molybdenum in place of an tantalum atom in amorphous Ni50Ta50, averaged over sites; RPBE on r²SCAN geometries (remark: not checked against measurements; a learned potential made the glass; only 2 sites gave a value; sites were chosen for an easy hop of the host's atom); binding energy to a neighboring Ta vacancy (positive = attractive) -0.43 eV; hopping barrier to a neighbouring vacant Ta site 0.32 eV
Mo on Ta's site in amorphous TaB2, mean over sites; r²SCAN (remark: not checked against measurements; a learned potential made the glass; sites were chosen for an easy hop of the host's atom); binding energy to a neighboring Ta vacancy (positive = attractive) -0.05 eV; hopping barrier to a neighbouring vacant Ta site 1.60 eV; activation energy of the vacancy hop relative to that of Ta itself (difference in barriers minus vacancy binding) -0.24 eV
iridium in place of an tantalum atom in amorphous Ta75Si25, averaged over sites; PBEsol on r²SCAN geometries (remark: not checked against measurements; a learned potential made the glass; sites were chosen for an easy hop of the host's atom); binding energy to a neighboring Ta vacancy (positive = attractive) 0.00 eV; hopping barrier to a neighbouring vacant Ta site 1.20 eV; activation energy of the vacancy hop relative to that of Ta itself (difference in barriers minus vacancy binding) 0.80 eV
silver in place of an tantalum atom in amorphous TaB2, averaged over sites; PBEsol on r²SCAN geometries (remark: not checked against measurements; a learned potential made the glass; some hops differ from the host atom's; sites were chosen for an easy hop of the host's atom); binding energy to a neighboring Ta vacancy (positive = attractive) 0.47 eV
tin in place of an tantalum atom in amorphous Ta50C25N25, averaged over sites; PBEsol on r²SCAN geometries (remark: not checked against measurements; a learned potential made the glass; only 1 site gave a value; sites were chosen for an easy hop of the host's atom); binding energy to a neighboring Ta vacancy (positive = attractive) 0.09 eV; hopping barrier to a neighbouring vacant Ta site 0.05 eV; activation energy of the vacancy hop relative to that of Ta itself (difference in barriers minus vacancy binding) -0.86 eV
ruthenium in place of an tantalum atom in amorphous TaC, averaged over sites; r²SCAN (remark: not checked against measurements; a learned potential made the glass; some hops don't start from their lowest state; sites were chosen for an easy hop of the host's atom); binding energy to a neighboring Ta vacancy (positive = attractive) -0.42 eV; hopping barrier to a neighbouring vacant Ta site 0.79 eV; activation energy of the vacancy hop relative to that of Ta itself (difference in barriers minus vacancy binding) -0.16 eV
Ir on Ta's site in amorphous Ta4N5, mean over sites; PBEsol on r²SCAN geometries (remark: not checked against measurements; a learned potential made the glass; some hops differ from the host atom's; sites were chosen for an easy hop of the host's atom); binding energy to a neighboring Ta vacancy (positive = attractive) -0.84 eV; activation energy of the vacancy hop relative to that of Ta itself (difference in barriers minus vacancy binding) 0.61 eV
platinum in place of an tantalum atom in amorphous Ta2N, averaged over sites; PBEsol on r²SCAN geometries (remark: not checked against measurements; a learned potential made the glass; some hops differ from the host atom's; only 1 site gave a value; sites were chosen for an easy hop of the host's atom); binding energy to a neighboring Ta vacancy (positive = attractive) 0.10 eV; activation energy of the vacancy hop relative to that of Ta itself (difference in barriers minus vacancy binding) -0.24 eV